| crystal | space group | method | computed energy gap [eV] |
|---|---|---|---|
| SrO$_{4}$I$_{2}$ | Ccce | HSE06+D3 | 2.2 |